Hf2AlB6 (space group P6/mmm), (10-10) surface, 4.6 Å film by DFT-PBEsol -> density of states within about 0.2 eV of the Fermi level 0.436 states/eV per atom
Co-Sn compound CoSn2 (space group I4/mcm), Ga incorporated on the Co sublattice (Ga_Co), 1/8 substitution by vdW-DF2 -> density of states within about 0.4 eV of the Fermi level 0.577 states/eV per atom
InGeTe3 (space group P-31m), isolated sheet, 1L by HSE12 -> calculated smallest direct gap 1.882 eV
delafossite PdCoO2 (space group R-3m), Au substituting for Co, 1 in 7 by DFT-PBEsol -> substitution energy 5.20 eV
copper manganese gallium sulfide (CuMnGaS3) (space group P1) by SOGGA -> largest spin moment on one atom 3.969 μB
Mg4IrZn (space group I4/mcm), Co substituting for Ir, 1 in 8 by DFT (LDA) -> density of states within about 0.4 eV of the Fermi level 0.428 states/eV per atom
Au-Sn compound Au2Sn3 (space group R-3c) by optB88-vdW -> density of states within about 0.4 eV of the Fermi level 0.447 states/eV per atom
Na2PbGeSe4 (space group Cm), neutral Pb-on-Se antisite (Pb_Se) (site 2 of 3), 32 atoms per supercell, pure elements as reference by SG4 (remark: doubtful: it includes the strain energy of another functional's geometry) -> formation energy 2.16 eV
Sc8P3Te3S (space group R-3m), neutral Te-on-Sc antisite (Te_Sc) (5-fold site), supercell size: 30 atoms by HISS -> density of states within about 0.4 eV of the Fermi level 0.333 states/eV per atom
yttrium ruthenium gallium germanide (Y3RuGa3Ge2) (space group P31m) by r2SCAN+rVV10 -> density of states within about 0.4 eV of the Fermi level 0.295 states/eV per atom
trirutile-type MgBi2O6, Au incorporated on the Mg sublattice (Au_Mg), 1/4 substitution by rVV10 (remark: doubtful: it includes the strain energy of another functional's geometry) -> substitution energy 6.15 eV
Sc-Ag-Sn compound ScAgSn (space group P6_3mc), (10-10) facet, film 3.9 angstroms in thickness by DFT (r2SCAN) -> density of states within about 0.2 eV of the Fermi level 1.012 states/eV per atom
calcium nitride (Ca3N2) (space group C2/m), (1 0 0) facet, film 12.1 angstroms in thickness by DFT-PBEsol -> ionization energy 2.60 eV
ScO2 (space group C2/m), Se substituting for O (next to 4 Sc), 1 in 16 by DFT-PBEsol -> calculated widest gap near the Fermi level 2.476 eV, calculated gap between filled and empty levels 2.476 eV
Ru-Co-Ni compound RuCoNi2 (space group P-6m2) by MACE-MPA-0 (machine-learned potential) -> bulk modulus 222 GPa
lithium lanthanum silver phosphide (LiLaAg2P2) (space group P-3m1) by DFT-PBEsol -> volume 18.1 Å³/atom
Mg-Ti-Mo compound MgTi2Mo (space group P4/mmm), (1 1 0) facet, film 11.4 angstroms in thickness by r2SCAN+rVV10 (remark: doubtful: it includes the strain energy of another functional's geometry) -> surface energy 2.10 J/m2
Cd7Se6Te (space group R3m), Cu incorporated on the Cd sublattice (Cu_Cd) (site 5 of 7), 1/21 substitution by hybrid DFT (HSE06) (remark: doubtful: the cell isn't fully relaxed) -> calculated widest gap near the Fermi level 0.882 eV, calculated gap between filled and empty levels 0.000 eV, net spin moment of the cell 0.000 μB, largest spin moment on one atom 0.090 μB
SrTeO4 (space group C2/c), neutral vacancy on the O sublattice (V_O) (next to 1 Te), 24 atoms per supercell, pure elements as reference by SevenNet-0 (machine-learned potential) -> formation energy 1.44 eV
(0 1 0) ordered TiTa0.5Nb1.5 surface (space group P-1), film 10.7 angstroms in thickness by hybrid DFT (HSE06) -> calculated band gap 0.00 eV
full-Heusler HfNi2Sn (space group Fm-3m), Ta incorporated on the Hf sublattice (Ta_Hf), 1/8 substitution by WC -> density of states within about 0.4 eV of the Fermi level 0.503 states/eV per atom
ZrSn3S7Te (space group P3m1), neutral S vacancy (site 3 of 7), 36-atom cell by r2SCAN+D3(BJ) -> mean outward shift of the defect site's first shell of neighbours 0.074 Å, largest shift of a host atom 0.659 Å
Ag-In compound AgIn5 (space group P4/mmm), (1 1 0) facet, film 4.6 angstroms in thickness by DFT-PBEsol -> surface energy 0.61 J/m2
Sr-Pt-Zn compound Sr2PtZn (space group P2_1/m), (1 0 0) facet, film 5.8 angstroms in thickness by N12 (remark: doubtful: it includes the strain energy of another functional's geometry) -> surface energy 0.52 J/m2
Au-Ag-In compound Au7Ag2In2 (space group C2/m), (1 1 0) facet, film 18.6 angstroms in thickness by hybrid DFT (HSE06) (remark: doubtful: it includes the strain energy of another functional's geometry) -> surface energy 0.82 J/m2
ordered HgS0.25Se0.75 (space group Pmn2_1), As incorporated on the Se sublattice (As_Se) (site 1 of 2), 1/12 substitution by DFT-PBEsol (remark: doubtful) -> net spin moment of the cell 0.487 μB, largest spin moment on one atom 0.070 μB
Fe-Pt-Pd compound Fe5Pt4Pd (space group P2/m) by hybrid DFT (HSE06) -> density of states within about 0.4 eV of the Fermi level 0.222 states/eV per atom, spin polarisation near the Fermi level -33.71 %, largest spin moment on one atom 3.661 μB
YZnPS, As incorporated on the S sublattice (As_S) in a sheet, 1/8 substitution by DFT-PBEsol (remark: doubtful: the moment doesn't fit the electron count, so bands are partly filled on this k-mesh) -> calculated widest gap near the Fermi level 0.727 eV, calculated gap between filled and empty levels 0.000 eV
OsOBr2 (space group Immm) by HSE06+D3(BJ) (remark: doubtful) -> calculated band gap 0.55 eV
chalcopyrite CuGaSe2 (space group I-42d), (110) surface, 7.9 Å film by hybrid DFT (HSE06) -> calculated smallest direct gap 2.192 eV; vs observed: bulk CuGaSe2 (chalcopyrite, I-42d): band gap = 1.7 eV (298 K)
(0 0 1) CuGaOS surface (space group P2_1/c), film 8.8 angstroms in thickness by hybrid DFT (HSE06) -> mean distance to the nearest neighbour 2.016 Å, distance between the film's outermost nuclei 9.353 Å, shortest distance between two atoms 1.768 Å
indium gallium selenide (InGaSe3) (space group Cmc2_1), isolated sheet, 2-layer-thick film by rVV10 (remark: doubtful) -> hole mass (harmonic mean over directions) 1.273 m_e